Calculated properties

r2SCAN meta-GGA gives Cs3KAg2Sb2 (Pm) a volume of 40.6 Å³ per atom. r2SCAN meta-GGA gives MgHgZn<sub>4</sub>Te<sub>6</sub> (Cm) a computed widest gap near the Fermi level of 1.227 eV and a computed gap between filled and empty levels of 1.227 eV. TASK gives a neutral vacancy on the cadmium sublattice (VCd) (site 2 of 3) in ordered Mg<sub>0.25</sub>Cd<sub>0.375</sub>Zn<sub>0.375</sub>S (Pm) (32 atoms/cell) a computed widest gap near the Fermi level of 3.484 eV and a computed gap between filled and empty levels of 0.000 eV. SCAN+rVV10 gives a (11-20)-oriented NaIrS<sub>2</sub> surface (P-3m1) (film 7.3 angstroms in thickness) an electron affinity of 4.11 eV. HSE06 hybrid DFT predicts that RbLaMo<sub>2</sub>O<sub>8</sub> (P4/nnc) has a computed widest gap near the Fermi level of 5.547 eV and a computed gap between filled and empty levels of 5.547 eV. r2SCAN+SOC gives indium incorporated on the silver sublattice (InAg) in Mo<sub>5</sub>Ag<sub>2</sub> (I4/mmm) (1 out of 10) (remark: doubtful: the cells may differ in a second way, such as a distortion that only some of them made, so their differences needn't come from the stated change) a density of states within about 0.4 eV of the Fermi level of 0.673 states/eV per atom. r2SCAN+rVV10 predicts that a (100)-oriented Fr<sub>2</sub>VOF<sub>5</sub> surface (I4mm) (film 6.3 angstroms in thickness) has an electron affinity of 4.20 eV. SCAN+rVV10 predicts that ordered Sn<sub>0.25</sub>Ge<sub>0.75</sub> (R-3m) has a density of states within about 0.4 eV of the Fermi level of 0.067 states/eV per atom. PET-OMAD-S (machine-learned potential) predicts that ScAgGe (P-6m2) has a bulk modulus of 95 GPa. r2SCAN meta-GGA predicts that Zn substituting for Li (site 2 of 3) in Li7TaO6 (R3) (1 in 14) has a net spin moment of the cell of 1 μB and a largest spin moment on one atom of 0.109 μB. r2SCAN meta-GGA gives a (100)-oriented KBiO<sub>2</sub> surface (C2/c) (film 6.4 angstroms in thickness) an ionization potential of 5.25 eV. r2SCAN+SOC gives a neutral Au vacancy (12-fold site) in Au7AgGa2Sb2 (I4/mmm) (24-atom cell) a density of states within about 0.4 eV of the Fermi level of 0.399 states/eV per atom. r2SCAN+SOC predicts that a (100)-oriented Hf<sub>5</sub>TiN<sub>5</sub> surface (C2/m) (film 4.7 angstroms in thickness) has a density of states within about 0.2 eV of the Fermi level of 0.580 states/eV per atom. LAK gives Al5As3Se3 (Pmm2) a volume of 24.7 Å³ per atom. WC gives a (101)-oriented NbRh surface (P4/mmm) (film 6.8 angstroms in thickness) a density of states within about 0.2 eV of the Fermi level of 1.190 states/eV per atom. DFT-LDA predicts that a neutral gallium antisite on the antimony site (GaSb) (next to 3 Al and 1 Ga) in GaAl<sub>2</sub>Sb<sub>3</sub> (P2) (24 atoms per supercell, pure elements as reference) has a formation energy of 1.68 eV. HSE06 hybrid DFT gives niobium incorporated on the magnesium sublattice (NbMg) in MgC<sub>2</sub> (P4<sub>2</sub>/mnm) (1 out of 16) a computed widest gap near the Fermi level of 1.874 eV, a computed gap between filled and empty levels of 1.075 eV and a net spin moment of the cell of 1 μB. r2SCAN+rVV10 predicts that CrHfCN (Cm) has a largest spin moment on one atom of 2.381 μB. TM predicts that niobium incorporated on the tungsten sublattice (NbW) in WAs<sub>2</sub> (C2/m) (1 out of 12) (remark: doubtful: it includes the strain energy of another functional's geometry) has a substitution energy of -1.43 eV. r2SCAN+D3(BJ) predicts that hafnium incorporated on the titanium sublattice (HfTi) in ordered Zr<sub>0.5</sub>Ti<sub>0.5</sub>Se<sub>1.5</sub>Te<sub>0.5</sub> (P3m1) (1 out of 4) (remark: doubtful) has a density of states within about 0.4 eV of the Fermi level of 0.233 states/eV per atom. HSE06 hybrid DFT gives a (010)-oriented ordered Mg<sub>0.2</sub>Cd<sub>0.2</sub>Zn<sub>0.6</sub>Te surface (Cm) (film 8.8 angstroms in thickness) a computed band gap of 2.68 eV. DFT (PBEsol) gives RuPd<sub>3</sub>Si<sub>2</sub>Ge<sub>2</sub> (Pm) a volume of 14.8 Å³ per atom. r2SCAN meta-GGA predicts that Hf<sub>2</sub>PdSb<sub>3</sub> (P-4m2) has a density of states within about 0.4 eV of the Fermi level of 0.473 states/eV per atom. r2SCAN+SOC gives Pt substituting for Ta in rock-salt TaC (Fm-3m) (1 in 16) a substitution energy of 5.60 eV. DFT (PBEsol) predicts that a neutral C interstitial in V5Co (Cmmm) (36-atom cell) has a density of states within about 0.4 eV of the Fermi level of 1.046 states/eV per atom. r2SCAN meta-GGA gives a thin (100)-oriented layer of Sr<sub>2</sub>In<sub>2</sub>O<sub>5</sub> (thickness: approx. 14 Å, indexing: ordered cell, substitution: Pb for outermost Sr) an ionization potential of 5.01 eV. rev-vdW-DF2 predicts that Mo<sub>3</sub>B<sub>4</sub> (Immm) (remark: doubtful: it includes the strain energy of another functional's geometry) has a formation energy of -0.42 eV per atom. r2SCAN meta-GGA predicts that a neutral Zr-on-Ba antisite (site 2 of 2) in Ba3ZrTi2O9 (P-3m1) (30-atom cell) (remark: doubtful: the cell's symmetry or starting geometry may have kept it from a lower structure) has a mean outward shift of the defect site's first shell of neighbours of -0.092 Å and a largest shift of a host atom of 0.189 Å. PET-OMat-S (machine-learned potential) predicts that ordered Mg<sub>0.4</sub>Hg<sub>0.2</sub>Zn<sub>0.4</sub>Se (R3m) has a bulk modulus of 47 GPa. r2SCAN meta-GGA gives silicon incorporated on the gallium sublattice (SiGa) in Mg<sub>3</sub>Ru<sub>3</sub>Ga<sub>2</sub>B (P31m) (1 out of 6) a density of states within about 0.4 eV of the Fermi level of 0.396 states/eV per atom. DFT-LDA gives Ca<sub>2</sub>NiCuSn<sub>4</sub> (Amm2) (remark: doubtful: it includes the strain energy of another functional's geometry) a formation energy of -0.40 eV per atom. r2SCAN meta-GGA predicts that RbAlS<sub>2</sub> (C2) has a formation energy of -1.52 eV per atom.